DFT results

| compound | method | Al-P bond length to the leaving ligand in the reactant [Å] | summed Wiberg-Mayer bond order to the departing ligand | reciprocal of the compliance constant of the bond that breaks [N/m] | net charge on the dissociating ligand in the undissociated reactant from Bader analysis [e] | electronic dissociation energy with fragments kept at their geometries in the reactant [kJ mol⁻¹] |
|---|---|---|---|---|---|---|
| gas-phase reaction AlH3(PMe3) → AlH3 + PMe3 | PBE0-D3(BJ) | 2.445 | 0.65 | 92 | 0.04 | 154 |